Calculated properties

| Compound | Method | Activation entropy at 298 K and 1 bar (from separated reactants, singlet path) [J/(mol K)] | Zero-point contribution to the activation enthalpy (from separated reactants, singlet path) [kJ/mol] |
|---|---|---|---|
| gas-phase formation of GeCl<sub>2</sub>(CH<sub>3</sub>)<sub>2</sub> and Al(CH<sub>3</sub>)<sub>2</sub>Cl from GeCl<sub>3</sub>CH<sub>3</sub> and Al(CH<sub>3</sub>)<sub>3</sub> via ligand exchange | ωB97X-D3(BJ) | -192.6 | 9.0 |